DFT results

* rhombohedral PbMgF6 (R-3): DFT-r2SCAN Raman shift Δν̃ of the most intense peak 565 cm⁻¹, percent of the area under the Raman spectrum due to the strongest band 53, Raman scattering efficiency of the most intense mode 160 ×10⁻⁹ per cm per sr, Raman efficiency (total) 300 ×10⁻⁹ per cm per sr, mean ε_∞ 2.30